First-principles data

Q: What does r2SCAN+rVV10 give for ThSiSe (I4/mmm)?
A: The mean atomic volume is 23 A^3/atom.